Simulation summary

Task: estimate the r²SCAN+rVV10 shifted to the HSE06 gap result for rhombohedral Na$_{2}$LiTlCl$_{6}$ [R3, No. 146].
Answer: long-wavelength refractive index 1.76, electronic part of the relative permittivity (ε$_{el}$) 3.09, refractive index at a wavelength of 589 nm 1.81, long-wavelength Δn 0.027, birefringence (λ = 589 nm) 0.033 and Abbe number 21

When Hg2OCl (C2/c) is measured, the refractive index is 2.64 (terlinguaite, at 589 nm, biaxial crystal).
Q: What does r²SCAN shifted to the HSE06 gap give for terlinguaite (Hg$_{2}$OCl)?
A: The long-wavelength refractive index is 2.41, the electronic part of the relative permittivity (ε$_{el}$) is 5.80, the refractive index at a wavelength of 589 nm is 2.61, the long-wavelength Δn is 0.250, the birefringence (λ = 589 nm) is 0.334 and the Abbe number is 7.1.

Q: What does r²SCAN shifted to the HSE06 gap give for Gd3InS6 [Pnnm]?
A: The long-wavelength refractive index is 2.70, the electronic part of the relative permittivity (ε$_{el}$) is 7.27, the refractive index at a wavelength of 589 nm is 2.96, the long-wavelength Δn is 0.073, the birefringence (λ = 589 nm) is 0.154 and the energy at which direct absorption first reaches 1 per micrometre is 2.39 eV.

Q: What does r²SCAN+rVV10 shifted to the HSE06 gap give for triclinic RbIn$_{2}$PuBr$_{6}$ [P1, No. 1]?
A: The long-wavelength refractive index is 1.88, the electronic part of the relative permittivity (ε$_{el}$) is 3.53, the refractive index at a wavelength of 589 nm is 1.93, the long-wavelength Δn is 0.031, the birefringence (λ = 589 nm) is 0.035 and the Abbe number is 23.

Task: estimate the r²SCAN+rVV10 shifted to the HSE06 gap result for Cs3BaCa2Cl9 [P-3m1].
Answer: long-wavelength refractive index 1.63, electronic part of the relative permittivity (ε$_{el}$) 2.67, refractive index at a wavelength of 589 nm 1.65, long-wavelength Δn 0.004, birefringence (λ = 589 nm) 0.005 and Abbe number 46

Task: estimate the r²SCAN+rVV10 shifted to the HSE06 gap result for monoclinic Na$_{2}$ErYTe$_{4}$ [P2/m, No. 10].
Answer: long-wavelength refractive index 2.60, electronic part of the relative permittivity (ε$_{el}$) 6.78, refractive index at a wavelength of 589 nm 2.92, long-wavelength Δn 0.165, birefringence (λ = 589 nm) 0.299 and energy at which direct absorption first reaches 1 per micrometre 2.88 eV

Task: estimate the r²SCAN shifted to the HSE06 gap result for Sr2TmRuO6 [P21/c].
Answer: long-wavelength refractive index 2.22, electronic part of the relative permittivity (ε$_{el}$) 4.92, refractive index at a wavelength of 589 nm 2.36, long-wavelength Δn 0.026, birefringence (λ = 589 nm) 0.051 and energy at which direct absorption first reaches 1 per micrometre 2.87 eV

Q: What does r²SCAN+rVV10 shifted to the HSE06 gap give for Y2GeBr2 [R-3m]?
A: The long-wavelength refractive index is 3.27, the electronic part of the relative permittivity (ε$_{el}$) is 10.7, the refractive index at a wavelength of 589 nm is 2.54, the long-wavelength Δn is 0.879, the birefringence (λ = 589 nm) is 0.763 and the energy at which direct absorption first reaches 1 per micrometre is 1.03 eV.

Q: What does r²SCAN+rVV10 shifted to the HSE06 gap give for orthorhombic TlHg$_{3}$As$_{2}$Cl$_{3}$ [Pbcm, No. 57]?
A: The long-wavelength refractive index is 2.64, the electronic part of the relative permittivity (ε$_{el}$) is 6.98, the refractive index at a wavelength of 589 nm is 2.99, the long-wavelength Δn is 0.020, the birefringence (λ = 589 nm) is 0.102 and the energy at which direct absorption first reaches 1 per micrometre is 2.25 eV.

Task: estimate the r²SCAN+rVV10 shifted to the HSE06 gap result for orthorhombic In(SeO$_{3}$)Cl [Pbca, No. 61].
Answer: long-wavelength refractive index 1.88, electronic part of the relative permittivity (ε$_{el}$) 3.55, refractive index at a wavelength of 589 nm 1.92, long-wavelength Δn 0.159, birefringence (λ = 589 nm) 0.169 and Abbe number 34

Task: estimate the r²SCAN shifted to the HSE06 gap + SOC result for hexagonal bismuth phosphate [P3$_{1}$21, No. 152].
Answer: long-wavelength refractive index 1.86, electronic part of the relative permittivity (ε$_{el}$) 3.46, refractive index at a wavelength of 589 nm 1.90, long-wavelength Δn 0.058, birefringence (λ = 589 nm) 0.062 and Abbe number 30

Q: What does r²SCAN+rVV10 shifted to the HSE06 gap give for triclinic C$_{8}$H$_{12}$ClNO$_{6}$ [P$\bar{1}$, No. 2]?
A: The long-wavelength refractive index is 1.71, the electronic part of the relative permittivity (ε$_{el}$) is 2.91, the refractive index at a wavelength of 589 nm is 1.74, the long-wavelength Δn is 0.243, the birefringence (λ = 589 nm) is 0.273 and the Abbe number is 31.

Task: estimate the r²SCAN+rVV10 shifted to the HSE06 gap result for monoclinic Tl$_{2}$BiScS$_{4}$ [P2/m, No. 10].
Answer: long-wavelength refractive index 3.17, electronic part of the relative permittivity (ε$_{el}$) 10.1, refractive index at a wavelength of 589 nm 3.80, long-wavelength Δn 0.107, birefringence (λ = 589 nm) 0.220 and energy at which direct absorption first reaches 1 per micrometre 1.87 eV

Task: estimate the r²SCAN+rVV10 shifted to the HSE06 gap result for rhombohedral Li$_{2}$TlLaBr$_{6}$ [R3, No. 146].
Answer: long-wavelength refractive index 1.90, electronic part of the relative permittivity (ε$_{el}$) 3.62, refractive index at a wavelength of 589 nm 1.95, long-wavelength Δn 0.033, birefringence (λ = 589 nm) 0.036 and Abbe number 29

Q: What does r²SCAN shifted to the HSE06 gap give for monoclinic La$_{2}$HgO$_{4}$ [C2/m, No. 12]?
A: The long-wavelength refractive index is 2.04, the electronic part of the relative permittivity (ε$_{el}$) is 4.18, the refractive index at a wavelength of 589 nm is 2.10, the long-wavelength Δn is 0.135, the birefringence (λ = 589 nm) is 0.146 and the Abbe number is 29.

Task: estimate the r²SCAN+U shifted to the HSE06 gap result for rhombohedral Y$_{3}$VO$_{6}$ [R$\bar{3}$, No. 148].
Answer: long-wavelength refractive index 1.92, electronic part of the relative permittivity (ε$_{el}$) 3.70, refractive index at a wavelength of 589 nm 1.96, long-wavelength Δn 0.022, birefringence (λ = 589 nm) 0.023 and Abbe number 39